DFT results

Calculations on a free-standing 3 nm thick (111) film of Ni (space group Fm-3m) (15 atomic layers) with PBEsol (remark: this method missed its lab check on elements' work functions) yield a work function of 5.22 eV.
Calculations on a free-standing 2.32 nm thick (0001) film of Ti (space group P63/mmc) (10 atomic layers) with r²SCAN (remark: this method missed its lab check on elements' work functions; magnetic here, unlike the bulk, perhaps spuriously) yield a work function of 3.99 eV.
With rev-vdW-DF2, we obtain for an adlayer of NH2 on Si/Ti-terminated Ti5Si3(0001) (1.44 nm² cell) (remark: the program warned about an electronic state) a φ (coverage 0.7 nm⁻²) of 4.27 eV, a Δq_Bader per adsorbate (mean, negative for electron gain) at 0.7 nm⁻² of -0.68 e, a φ (coverage 2.8 nm⁻²) of 3.50 eV, a Δq_Bader per adsorbate (mean, negative for electron gain) at 2.8 nm⁻² of -0.69 e, a φ (coverage 4.2 nm⁻²) of 3.71 eV and a Δq_Bader per adsorbate (mean, negative for electron gain) at 4.2 nm⁻² of -0.57 e.
With rev-vdW-DF2//r2SCAN+rVV10, we obtain for Ir(111)-(2×2)-O (0.25 ML O in fcc hollows) with 23.6 F per nm² adsorbed (1.02 nm² surface cell) (remark: a rebuilt layer, which a real surface needn't reach; r2SCAN+rVV10 missed its lab check on level shifts) a work function of 8.21 eV and a ΔWF vs. unmodified surface of 2.36 eV.
With r2SCAN+rVV10, we obtain for H-covered Mo(100) at a coverage of 1.3 H atoms/nm², starting from the clean surface (0.79 nm² surface cell) (remark: r2SCAN+rVV10's magnetism here may be an artefact; this method missed its lab check on level shifts) a work function of 4.28 eV and a ΔWF vs. unmodified surface of 0.13 eV.
With RPBE on rescaled r2SCAN geometries, we obtain for a free-standing 0.74 nm thick (010) film of Ni2Si (space group Pnma) (4-atomic-layer-thick film) (remark: this method missed its lab check on elements' work functions) a work function of 4.78 eV.
With PBEsol on rescaled r2SCAN geometries, we obtain for a free-standing 1.24 nm thick (100) film of AlNb3 (space group Pm-3n) (9 atomic planes, Al/Nb termination top and bottom) (remark: this method missed its lab check on elements' work functions) a work function of 4.27 eV.
Calculations on initially bare ZrN(100), after adsorbing 9.5 I per nm² (0.84 nm² cell) with RPBE//r2SCAN+rVV10 yield a work function of 4.38 eV and a ΔWF vs. unmodified surface of 2.25 eV.
With PBEsol on rescaled r2SCAN geometries, we obtain for a free-standing 0.63 nm diameter [100] nanowire of Al3Os2 (space group I4/mmm) (wire stoichiometry Al4Os3, 7 atoms in the 1D unit cell) (remark: this method missed its lab check on elements' work functions) a work function of 4.11 eV.
Calculations on a free-standing 1.04 nm diameter [110] nanowire of TaC (space group Fm-3m) (wire stoichiometry Ta12C12, 24 atoms in the 1D unit cell) with r²SCAN (remark: this method missed its lab check on elements' work functions) yield a work function of 4.61 eV.
Calculations on a free-standing 1.29 nm diameter [100] nanowire of Al3Ti (space group I4/mmm) (D022 structure, 32 atoms per repeat, as Al24Ti8) with RPBE on rescaled r2SCAN geometries (remark: this method missed its lab check on elements' work functions) yield a work function of 3.86 eV.
With rev-vdW-DF2//r2SCAN+rVV10, we obtain for pristine CoSi2(111) slab with Si-Co-Si trilayer termination after I adsorption at 0.9 per nm² (1.10 nm² surface cell) a work function of 5.09 eV and a ΔWF vs. unmodified surface of -0.21 eV.